First-principles data

* diamond cubic Si in Fd-3m, cubic, substitutional Ge dopant next to N in an interstitial position, charge 0, spin 1/2, about Cs symmetry, nucleus: Si with 1 N at 1.73 Å and 3 Si at 2.29 to 2.66 Å, with the most spin: PBEsol on HSE06 geometries net spin within the atom's Voronoi cell 0.297 electrons
* m-HfO<sub>2</sub>, W in an interstitial position, charge +3, spin 1/2, about C1 symmetry, nucleus: Hf with 7 O at 2.07 to 2.21 Å, 2.85 Å from the atom with the most spin: PBEsol on HSE06 geometries net spin within the atom's Voronoi cell 0.093 electrons
* 4H-SiC in P63mc, In on Si's site, 4H polytype, charge 0, spin 1/2, on the hexagonal site of Si, about C1 symmetry, nucleus: Si with 4 C at 1.85 to 1.89 Å, 1.85 Å from the atom with the most spin: DD-PBE0 on HSE06 geometries net spin within the atom's Voronoi cell 0.002 electrons
* zinc blende Si<sub>0.5</sub>Ge<sub>0.5</sub>, native Si interstitial, an ordered alloy, charge -1, spin 1/2, about C1 symmetry, nucleus: Si with 4 Ge at 2.40 to 2.41 Å, 2.96 Å from the atom with the most spin, mean of 2 alike: r²SCAN on HSE06 geometries (remark: the state is in doubt; probably depends on the cell's size) net spin within the atom's Voronoi cell 0.032 electrons
* alpha-quartz SiO<sub>2</sub> in P3<sub>2</sub>21, trigonal, substitutional P on the Si site next to a native O interstitial, charge 0, spin 1/2, about C2 symmetry, nucleus: Si with 4 O at 1.61 to 1.62 Å, 3.26 Å from the atom with the most spin, mean of 2 alike: r²SCAN on HSE06 geometries net spin within the atom's Voronoi cell 0.000 electrons
* beta-Si<sub>3</sub>N<sub>4</sub>, substitutional P on the Si site next to a N vacancy defect, charge -1, spin 1/2, on the N site with 3 Si at a mean 1.74 Å, about C1 symmetry, nucleus: Si with 4 N at 1.72 to 1.74 Å, 5.4 Å from the atom with the most spin: PBEsol on HSE06 geometries (remark: this charge is never the stable one) net spin within the atom's Voronoi cell 0.010 electrons
* hexagonal GaN, Fe in an interstitial position, charge +3, spin 5/2, about C3v symmetry, nucleus: Ga with 4 N at 1.88 to 2.06 Å and 1 Fe at 2.54 Å, 2.54 Å from the atom with the most spin, mean of 3 alike: PBEsol on HSE06 geometries net spin within the atom's Voronoi cell 0.006 electrons
* bixbyite In2O3 in Ia-3, Zn on In's site, charge +1, spin 1, on the In site with 6 O at a mean 2.19 Å, about C2 symmetry, nucleus: In with 6 O at 2.13 to 2.29 Å, 4.79 Å from the atom with the most spin, mean of 2 alike: PBEsol on HSE06 geometries (remark: a lower, rearranged state exists) net spin within the atom's Voronoi cell 0.002 electrons